{"formula": "hydroxylated monoclinic HfO2(-111), with 2.3 terminal OH, 2.3 bridging OH and 2.3 H2O per nm²", "case": "reaction O-H* + Sn(NMe2)4 → O-Sn(NMe2)3* + HNMe2 (first ligand exchange), 1.31 nm² cell", "xc": "ωB97M-V//r2SCAN+rVV10", "remark": "r2SCAN+rVV10 missed its lab check on barriers; a barrierless path may exist", "ΔE‡ (from the adsorbed state) [eV]": 0.16, "relative energy of the transition state (zero = separated reactants) [eV]": -1.07, "energy barrier of the reverse surface reaction, from adsorbed products [eV]": 0.14}
{"formula": "InP", "sg": "F-43m, cubic", "case": "In vacancy at the P-type core of a perfect 60-degree dislocation, Burgers vector 1/2⟨110⟩, line along ⟨110⟩, glide plane (111), core structure: glide set, with a 5/7 ring and a single period, one defect per 16.7 Å of line", "xc": "dielectric-dependent r2SCAN hybrid on r2SCAN geometries", "remark": "the same calculation in r2SCAN missed its lab check in Si; the core shifts or is rebuilt, so it depends on the defects' spacing; includes the potential of a charged line, which depends on the cell; a neighbour fills the vacancy at the core or in the bulk", "defect–dislocation interaction energy at defect charge q = +1, with attraction counted as positive [eV]": 2.02}
{"formula": "amorphous InGaZnO4 of low density (5.53 g/cm³)", "case": "Ga atom (neighbours O at 1.83, 1.90 and 1.95 Å; H at 1.54 Å; nearest metal Ga at 2.71 Å; 1.54 Å from the defect) at interstitial H (charge -1; as H on metal; nearest metals Ga at 1.5 Å, Ga at 2.7 Å, Ga at 2.8 Å, Ga at 3.2 Å and Zn at 3.3 Å)", "xc": "LAK on r2SCAN geometries", "remark": "such values missed their lab check; a learned potential made the glass; usually not the lowest form at this charge; includes a lasting rearrangement of the glass", "⁷¹Ga QCC (C_Q) [MHz]": 32.9, "EFG tensor asymmetry": 0.70}
{"formula": "bare Cu(111)", "case": "C atom (bonded to O and Co, and to Cu of the surface; one of 2 alike) of intact adsorbed Co(CO)3(NO), coverage 1.14 per nm²", "xc": "r2SCAN on r2SCAN+rVV10 geometries", "C Bader charge (ground state) [e]": 0.93, "q_Bader(C) with the core hole (hole charge included) [e]": 0.31, "adsorbate Bader electron gain in the core-hole state (overstates charge transfer)": 0.90, "range (max − min) of C 1s shifts over like atoms in the initial-state approximation [eV]": 0.12}
{"formula": "cubic GaAs", "case": "complex formed by antisite Ga on the As sublattice and H in an interstitial position, total magnetization (μB): 0 for q = +1, 1 for q = 0", "xc": "HSE06", "remark": "the spin is unsure", "generalized coordinate change ΔQ, charge states +1/0 [amu^½ Å]": 3.78, "maximum atomic displacement between charge states +1 and 0 [Å]": 0.30}
{"formula": "interstitial H close to the interface of HfO2 on the In-terminated (001) surface of InP", "case": "0.5 Å into the amorphous HfO2 from interface 2, the lower cation-terminated (001) face of InP against HfO2, bonded to 1 H at charge +1, bonded to 1 Hf + 1 In at charge -1", "xc": "r2SCAN", "remark": "one site in one model; one charge is only metastable; the defect moves or rebonds away from this site; the same calculation in HSE06 missed its lab check", "defect transition level (+1/-1) above EV of InP [eV]": 1.51}
{"formula": "V_Ga near the HfO2/GaN(0001) interface", "case": "d = 6.1 Å from interface 1 into GaN, (0001) Ga-face of GaN abutting HfO2, NN: 4 N", "xc": "r2SCAN", "remark": "one site in one model; the defect moves or rebonds away from this site; the same calculation in HSE06 missed its lab check", "defect transition level (+3/0) above EV of GaN [eV]": 0.29}
{"formula": "amorphous In-Ga-O with In:Ga = 1:1", "case": "Ga atom (bonded to 4 O; 3.91 Å from the defect) at an O vacancy (charge 0; the missing O was bonded to 1 In and 2 Ga; nearest metals Ga at 1.4 Å, In at 1.9 Å, Ga at 2.2 Å, In at 3.6 Å and Ga at 3.7 Å)", "xc": "HSE06 on r2SCAN geometries", "remark": "such values missed their lab check; a learned potential made the glass", "⁷¹Ga QCC (C_Q) [MHz]": -10.7}
{"formula": "amorphous In-Ga-Zn oxide (In:Ga:Zn = 1:3:6)", "case": "Zn atom (bonded to 5 O; 3.20 Å from the defect) at interstitial H (charge -1; as H on metal; nearest metals Zn at 1.7 Å, Ga at 1.9 Å, Ga at 2.8 Å, In at 2.8 Å and Zn at 2.9 Å)", "xc": "r2SCAN", "remark": "not checked against measurements; a learned potential made the glass; usually not the lowest form at this charge; without the cell's charged background, about 0.2 eV higher per unit of positive charge; with the core hole its sign may differ", "Zn 1s XPS binding energy shift (initial-state approximation) referenced to the mean of all Zn sites in the defect-free film [eV]": -0.20, "Zn 1s BE shift (initial state only, same atom, defective minus pristine) [eV]": 0.09}
{"formula": "amorphous Ga-Zn oxide (Ga:Zn = 1:1)", "case": "Zn atom (bonded to 5 O; 2.75 Å from the defect) at interstitial H (charge -1; as H on metal; nearest metals Zn at 1.7 Å, Ga at 1.8 Å, Zn at 2.6 Å, Ga at 2.7 Å and Zn at 2.7 Å)", "xc": "HSE06 on r2SCAN geometries", "remark": "such values missed their lab check; a learned potential made the glass; usually not the lowest form at this charge; the sign means little, as η is near 1", "C_Q (e²qQ/h) of ⁶⁷Zn [MHz]": 13.1}
{"formula": "β-Ga2O3(010), hydroxylated, terminal OH 5.8 nm⁻², bridging OH 5.8 nm⁻²", "case": "reaction O-In(acac)2* + H2O → O-In(OH)(acac)* + Hacac (co-reactant's ligand exchange; following O-H* + In(acac)3 → O-In(acac)2* + Hacac; the grafted In is bonded to one O and two OH of the surface), A = 1.37 nm² per surface cell", "xc": "transition-state theory on ωB97M-V//r2SCAN+rVV10", "remark": "r2SCAN+rVV10 missed its lab check on barriers; a higher saddle may lie on the way; a lower path may exist; the barrier may be largely the molecule's release from another site; the reference surface relaxed to a lower form", "log10 of the rate constant in s⁻¹ from the adsorbed state at 400 °C": 0.7}
{"formula": "Ni(111) + adatom", "case": "reaction Ni* + 2 HCl(g) + 2 N2H4(g) → NiCl2(N2H4)2(g) + H2(g) at the added Ni atom (originally bonded to 3 Ni), surface area of 1.30 nm² per cell", "xc": "RPBE//r2SCAN+rVV10", "remark": "not checked against measurements; another spin state is close in energy", "overall reaction energy per removed atom [eV]": -2.14}
{"formula": "Σ3 symmetric tilt grain boundary with (111) boundary plane and [1-10] tilt axis in CsCl-type RhAl", "case": "elongated normal to the grain boundary at 0 K with transverse dimensions constrained, 28-site bicrystal of least width 4.2 Å, boundaries separated by 12 Å, 450 eV plane-wave cutoff, strain based on the clean bicrystal's length, positive values tensile", "xc": "RPBE", "remark": "not fully relaxed", "stress along the loading direction at 15% strain [GPa]": 9.1, "stress along the loading direction at 18% strain [GPa]": 8.6}
{"formula": "zinc blende AlN co-doped with 8.33% Li and 8.33% V on the cation sites", "case": "fully relaxed, single Al40Li4V4N48 SQS", "xc": "r2SCAN+rVV10", "remark": "an electronic state is unsure", "effective coordination number of N": 3.8, "average bond distance of N to its bonded neighbors [Å]": 1.885}
{"formula": "amorphous In-Zn-O with In:Zn = 1:5", "case": "Zn atom (bonded to 4 O; 3.53 Å from the defect) at an O vacancy holding two H (charge 0; as two H on metals; the missing O was bonded to 2 In and 2 Zn; nearest metals Zn at 1.9 Å, In at 2.2 Å, In at 2.5 Å, Zn at 2.7 Å and Zn at 3.6 Å)", "xc": "r2SCAN", "remark": "such values missed their lab check; a learned potential made the glass", "C_Q (e²qQ/h) of ⁶⁷Zn [MHz]": 12.1, "EFG tensor asymmetry": 0.49}
{"formula": "gas-phase dissociative ionization e⁻ + InMe(OtBu) → In(OtBu)⁺ + CH3 + 2 e⁻", "xc": "CCSD(T)//ωB97X-D3(BJ)", "remark": "not checked against measurements", "thermochemical reaction threshold ΔE(0 K) [eV]": 8.89}
{"formula": "amorphous mixed oxide of indium, gallium and zinc in the atomic proportions 1:2:1", "case": "O atom (bonded to 1 In, 1 Ga and 2 Zn; 2.68 Å from the defect) at an O vacancy with one H 3.5 Å away (charge -1; as H on metal; the missing O was bonded to 1 In and 2 Ga; the metals nearest to the vacant site are In at 1.5 Å, Ga at 1.7 Å, In at 2.6 Å, Ga at 2.9 Å and Ga at 3.2 Å)", "xc": "r2SCAN", "remark": "not checked against measurements; a learned potential made the glass; metals trap two of the electrons, and in HSE06 such forms are almost never as stable as charge +1; without the cell's charged background, about 0.2 eV higher per unit of positive charge; with the core hole its sign may differ", "O 1s XPS binding energy shift (initial-state approximation) referenced to the mean of all O sites in the defect-free film [eV]": -0.28, "O 1s BE shift (initial state only, same atom, defective minus pristine) [eV]": -0.37}
{"formula": "bare (0001) surface of α-quartz SiO2, capped by siloxane (Si–O–Si) bridges", "case": "etch step (*O)3SiF + HF(g) + H2O(g) → (*O)2SiF2 + *OH + H2O(g) (HF breaking the Si-O back bond, with H2O as the proton's relay; once the site has reacted with 1 HF), simulation cell of 1.44 nm²", "xc": "r2SCAN+rVV10", "remark": "one edge is a state of the slab's back", "calculated thin-slab energy gap before the reaction step, taking surface states into account [eV]": 6.24, "calculated E_LUMO − E_HOMO of the reacted thin slab (surface states counted, any gas product removed) [eV]": 6.17}
{"formula": "amorphous In-Zn-O with In:Zn = 1:2", "case": "Zn atom (bonded to 4 O; 3.42 Å from the defect) at interstitial H (charge -1; as H on metal; nearest metals Zn at 1.6 Å, Zn at 1.9 Å, In at 2.2 Å, Zn at 3.0 Å and In at 3.4 Å)", "xc": "r2SCAN", "remark": "not checked against measurements; a learned potential made the glass; usually not the lowest form at this charge; without the cell's charged background, about 0.2 eV higher per unit of positive charge; with the core hole its sign may differ", "Zn 1s XPS binding energy shift (initial-state approximation) referenced to the mean of all Zn sites in the defect-free film [eV]": 0.10, "Zn 1s BE shift (initial state only, same atom, defective minus pristine) [eV]": 0.08}
{"formula": "amorphous Ga-Zn-O with Ga:Zn = 1:5", "case": "O atom (bonded to 1 Ga and 3 Zn; 2.89 Å from the defect) at an O vacancy holding one H (charge +1; as H on metal; the missing O was bonded to 5 Zn; nearest metals Zn at 2.1 Å, Zn at 2.1 Å, Zn at 2.4 Å, Zn at 2.4 Å and Zn at 2.8 Å)", "xc": "HSE06 on r2SCAN geometries", "remark": "such values missed their lab check; a learned potential made the glass", "¹⁷O QCC (C_Q) [MHz]": -4.03}
{"formula": "the gas-phase dissociative electron attachment e⁻ + MnCp(CO)(PH3) → Mn(CO)(PH3) + Cp⁻", "xc": "B2GP-PLYP-D3(BJ)//ωB97X-D3(BJ)", "remark": "not checked against measurements; a ground state's spin is unsure; spin-contaminated", "thermochemical reaction threshold ΔE(0 K) [eV]": 1.93}
{"formula": "HfSSe (Se/Hf/S, bottom to top) atop monolayer SnS2, AbC AcB stacking", "case": "stacking written from the bottom layer up, anion sites capitalized, lattice mismatch fully accommodated by strain", "xc": "optB86b-vdW", "remark": "not checked against measurements", "calculated bandgap [eV]": 0.53}
{"formula": "an N dangling bond (backed by two Si) near the interface of Si3N4 on the polar faces of GaN", "case": "2.7 Å into the amorphous Si3N4 from interface 1, the Ga face, (0001), of GaN against Si3N4, total charge 0, reaction: N• + H2 → N-H + H", "xc": "HISS", "remark": "one path at one site in one model; the bonds that change differ from those named; not checked against measurements", "reaction energy ΔEr with non-interacting reactants and non-interacting products [eV]": -0.31}
{"formula": "interstitial hydrogen in amorphous indium silicon oxide (In:Si = 5:1)", "case": "q = -1, H–In = 1.75 and 2.09 Å, nearest O at 2.47 Å from H", "xc": "r2SCAN", "remark": "a learned potential made the glass; this method's wavenumbers just missed their lab check", "highest harmonic vibrational frequency of H [cm⁻¹]": 1694, "Bader charge of H [e]": -0.40}
{"formula": "CCCC* dissociation into CCC* and C* on the Al/Ru-terminated RuAl(110) surface", "xc": "RPBE//rev-vdW-DF2", "remark": "not checked against measurements", "energy change of the surface reaction, each species adsorbed on its own [eV]": -0.12}
{"formula": "BAs (F-43m) with Si on 3.12% of the B sites (1.1×10²¹ cm⁻³)", "case": "periodic array of neutral dopants, at the undoped r2SCAN lattice, no spin-orbit coupling", "xc": "TASK on r2SCAN geometries", "remark": "not checked against measurements", "εF − εc for the undoped host with a jellium background at matched electron concentration [eV]": 0.313}
{"formula": "O vacancy with 2 N in place of 2 O beside it near the interface of amorphous SiO2 on β-Ga2O3(-201)", "case": "at a depth of 1.0 Å inside the β-Ga2O3, measured from interface 1", "xc": "r2SCAN", "remark": "one site in one model; a metastable level in HSE06; involves a charge at which two N have bonded as N2 or its anion; the defect moves or rebonds away from this site; includes a wider rearrangement of the stack; the same calculation in HSE06 missed its lab check", "(+4/+3) charge transition level above the VBM of β-Ga2O3 [eV]": 1.38, "(+3/+2) charge transition level above the VBM of β-Ga2O3 [eV]": 1.28}
{"formula": "diamond cubic Si", "case": "complex formed by substitutional Al and substitutional N, total magnetization (μB): 0 for q = 0, 1 for q = -1", "xc": "HSE06", "remark": "such values missed their lab check", "Franck–Condon shift dFC in charge state 0, from the geometry of charge state -1 [eV]": 0.75, "electron–phonon coupling strength (Huang–Rhys factor) in charge state 0, from the geometry of charge state -1": 17, "effective vibrational energy ħΩ of the charge 0 state along the 0/-1 configuration coordinate [meV]": 43, "Franck–Condon shift dFC in charge state -1, from the geometry of charge state 0 [eV]": 0.14, "electron–phonon coupling strength (Huang–Rhys factor) in charge state -1, from the geometry of charge state 0": 7.6, "effective vibrational energy ħΩ of the charge -1 state along the 0/-1 configuration coordinate [meV]": 19}
{"formula": "wurtzite GaN", "sg": "P63mc", "case": "Ca on Ga's site next to Cd on Ga's site, charge -1, spin 1/2, about Cs symmetry, nucleus: N with 2 Ga at 1.90 Å, 1 Cd at 2.18 Å and 1 Ca at 2.24 Å, with the most spin", "xc": "HSE06", "¹⁴N A-tensor eigenvalue of smallest magnitude [MHz]": -9.52, "¹⁴N HFC principal value Aii (second largest in magnitude) [MHz]": -9.97, "largest-magnitude principal component of the nitrogen-14 hyperfine interaction [MHz]": 95.9, "core-polarization correction to the ¹⁴N Fermi-contact hyperfine coupling [MHz]": -35.8}
{"formula": "AlN (10-10) face with all top aluminum sites singly occupied by NH2 and all top nitrogen sites singly occupied by hydrogen", "case": "Cl atom (bonded to B; accepting an H bond from N; one of 2 alike) of intact adsorbed BCl3, surface coverage 1.08 nm⁻²", "xc": "r2SCAN ΔSCF on r2SCAN+rVV10 geometries", "remark": "not checked against measurements", "Cl 2p3/2 core-electron binding energy shift (ΔCEBE) relative to Cl bound to B in an isolated BCl3 molecule [eV]": -3.49, "initial-state term of ΔEB(Cl 2p3/2) relative to Cl attached to B in BCl3 gas [eV]": -2.08, "final-state effect on the Cl 2p3/2 core-electron binding energy shift from Cl bonded to B in gaseous BCl3 [eV]": -1.41}
{"formula": "B4 ZnO", "case": "Te at the O position, total magnetization (μB): 0 for q = +6, 1 for q = +5", "xc": "HISS", "remark": "the same atoms are lower as another defect; it has rearranged away from the named sites; one charge is never the lowest (negative U); an unsure charge correction; one vibration describes it poorly; such barriers missed their lab check, and real ones can be far lower", "ΔEb for hole capture, q = +5 (classical, from potential energy curves along the configuration coordinate) [eV]": 0.24}
{"formula": "amorphous mixed oxide of indium, gallium and zinc in the atomic proportions 1:4:1", "case": "O atom (neighbours Ga at 1.83 Å (which has 4 O), Ga at 1.86 Å (3 O), In at 2.21 Å (6 O); 2.3 Å from the defect) at an O vacancy (charge 0; the missing O was bonded to 3 Ga; nearest metals Ga at 1.6 Å, Ga at 1.7 Å, Ga at 2.4 Å, Ga at 2.8 Å and Ga at 3.2 Å), convolved with a 1 eV broadening function, energies calibrated on the observed peak of ZnO", "xc": "r2SCAN with half a core hole", "remark": "such values missed their lab check; a learned potential made the glass", "oxygen K-edge XAS onset (0.25 Mb cross-section threshold) [eV]": 532.05, "E_centroid (O K-edge XAS, 528–548 eV) [eV]": 538.77, "position of the 1st of 3 absorption peaks at the O K edge [eV]": 535.4, "position of the 2nd of 3 oxygen K-edge absorption peaks [eV]": 539.1, "E_peak (O K-edge absorption, peak 3 of 3) [eV]": 542.9}